Computed values

At the transition-state theory on HSE06-D3(BJ)//r2SCAN+rVV10 level, the reaction C-H* + RuO4 → C-(RuO4·H)* at a full inhibitor layer of butylphosphonic acid (bound by BuPO3H2 + OH* → PC4H10O3* + H2O; 0.7 per nm²) on methylated amorphous SiO2 with 2.8 Si-CH3/nm² and 1.4 OH/nm² (model of SiOCH) (1.45 nm² surface unit cell, gas-phase pressure of 10 Pa) (remark: not checked against measurements; one patch of a glass that a learned potential made; the slab may have a lower form; with estimated vibrations) shows a log10(r_net / s⁻¹) per site at 150 °C, competing reactions neglected of -8.2, a log10(r_net / s⁻¹) per site at 250 °C, competing reactions neglected of -6.5 and a log10(r_net / s⁻¹) per site at 350 °C, competing reactions neglected of -5.4.